Compound	Space group	System	Functional	Remark	Result
monoclinic Ti6TaMoGe4	C2/m, monoclinic	-	N12	-	formation energy -0.6 eV/atom
rhombohedral Sn2ZrSiO6	R3, rhombohedral	-	optB86b-vdW	doubtful: it includes the strain energy of another functional's geometry	formation energy -2.4 eV/atom
KNa2AsS4	I-42m	-	r2SCAN+rVV10	-	volume 25 Å³ per atom
corundum-type indium(III) oxide	-	+1.5% (11-20) biaxial strain	PBEsol	-	minimum optical phonon frequency ω_min at the Γ point (imaginary modes negative) 118.6 cm^-1
trigonal In2AlP2As	P3m1, trigonal	+0.5% (0001) biaxial strain	r2SCAN	-	energy difference ΔE with respect to the unstrained lattice 0.573 meV per atom; avg. in-plane stress (+ = tension) 0.758 GPa
trigonal SrMgPd2Zn2	P-3m1, trigonal	-	r2SCAN	-	DOS within ~0.2 eV of EF 0.402 states/eV per atom
trigonal Ge3S4Te2	P3m1, trigonal	-	r2SCAN+rVV10	-	volume 22 Å³ per atom
rhombohedral Ga2AlBN4	R3m, rhombohedral	-	r2SCAN0+SOC	-	volume 10 Å³ per atom
hexagonal VFeSb	P63/mmc, hexagonal	+3% uniaxial deformation along [1-100]	HSE06	-	calculated energy band gap 0.0 eV
tetragonal Cs2HgGeSe4	I-42m, tetragonal	-1.2% uniaxial deformation along [110]	PBEsol	-	volume 31 Å³ per atom
HfTiS6	Pm	-	r2SCAN+D3(BJ)	-	formation energy -1.4 eV/atom
L12 TiIr3	-	+1% (111) biaxial strain	PBEsol	-	minimum optical phonon frequency ω_min at the Γ point (imaginary modes negative) 126.3 cm^-1